| Crystal | Space group | Case | Theory | Remark | Result |
|---|---|---|---|---|---|
| hydroxylated (101) face of α-cristobalite (SiO2) bearing 4.9 Q³ silanols per nm² | - | etch step (*O)SiF3 + HCOOH(g) → *OH + SiF3(OCHO)(g) (HCOOH breaking the last Si-O back bond; once the site has reacted with 2 HF), in-plane cell area of 1.63 nm² | HSE06-D3(BJ)//r2SCAN+rVV10 | the saddle covers only a later part of the step; the saddle may be that of another motion | theoretical gap of the thin slab with its surface states (at the transition state) 7.37 eV |
| aqueous [V(NH2OH)(H2O)5]³⁺ ion | - | octahedral, triplet, ligand bound by 1 O on N, protonated at amine N; ligand, in any protonation state: hydroxylamine | B3LYP-D4/C-PCM with no outer waters | - | O-H bond length of the most positive H 0.973 Å; zero-point energy 444.7 kJ/mol; coordination number of V 6 |
| 3C-SiC | F-43m | Cu_C center, q = +2, S = 1/2, n_def = 1 × 10²⁰ cm⁻³, no scattering by free electrons or holes | PBEsol (partly with r2SCAN force constants) + T-matrix and Boltzmann transport | the same calculation in r2SCAN missed its lab check on dopants that give free carriers; leaves out scattering by the defect's spin or reorientation; may not be converged in the phonon mesh; rough, as its electronic state depends on the k-points; sensitive to a small gap between the defect's levels | lattice thermal conductivity at 300 K (with only the defect's mass change) 238 W/(m K) |
| gas-phase dissociative ionization e⁻ + SeCl(NHtBu) → SeCl + NHtBu⁺ (rearranged) + 2 e⁻ | - | - | r2SCAN-D4//ωB97X-D3(BJ) | not checked against measurements | thermochemical threshold energy at 0 K 7.46 eV |
| Si0.5Ge0.5(100)-(2×1) with one Cl per dimer atom | - | etch step (*Ge)(*Si)(*SiCl)GeCl + Cl(g) → (*Si)(*SiCl)GeCl2 + *Ge• (Cl• breaking the Ge-Ge back bond), at a site where one Ge atom starts bonded to Cl at 2.16, Si at 2.41, Si at 2.47, Ge at 2.44 Å, 1.22 nm² cell | rev-vdW-DF2//r2SCAN+rVV10 | not checked against measurements; one random arrangement of the alloy; without the halogen atom's spin-orbit coupling | adsorption energy before reaction (negative if bound) -0.44 eV |
| S-site-doped 2H-WS2 (P63/mmc) with an atomic ratio Ge/(S + Ge) of 2.08% (7.7×10²⁰ cm⁻³) | - | no SOC, bulk layered, periodic neutral dopants at the undoped r2SCAN+rVV10 lattice constants, 3m site | LAK on r2SCAN+rVV10 geometries | not checked against measurements; another form is close in energy, and other methods may prefer it | band velocity relative to the undoped band's (corrected for the array's band folding, valence band, at the level that one hole per dopant would reach) 0.90; spectral weight kept by the unfolded band (valence band, at the level that one hole per dopant would reach) 79 %; share of the band on Ge (valence band, at the level that one hole per dopant would reach) 7.5 %; share of the band on the replaced atom before doping (valence band, at the level that one hole per dopant would reach) 0.7 % |
| clean rutile TiO2(110) | - | ordered monolayer of the carboxylic acid C12H22O2 (R-COOH → RCOO* + H*, R = undec-10-enyl, H* on a surface anion) | r2SCAN+rVV10 on rev-vdW-DF2 geometries | not checked against measurements; sensitive to the slab's thickness; a small difference, which magnifies errors; at one density or more, protons moved, so the layer isn't quite the equation's product | reaction energy per added molecule (on going from 2.61 to 3.49 per nm², negative if favourable) -2.2 eV |
| bare buckled-dimer Ge(100), p(2×2) cell, following sulfur adsorption to 12.5 × 10¹⁴ cm⁻² | - | reaction S(g) → S(surface), cell area 1.28 nm² | RPBE//r2SCAN+rVV10 | r2SCAN+rVV10 missed its lab check on metals; a rebuilt layer, which a real surface needn't reach | mean reaction energy (from zero up to this coverage) -3.49 eV |